First-principles data

Task: estimate the DFT (r2SCAN) result for a neutral Zr-on-Pb antisite in Zr5Pb3Se (P63/mcm) (36-atom cell, from the pure elements).
Answer: E_f 1.7 eV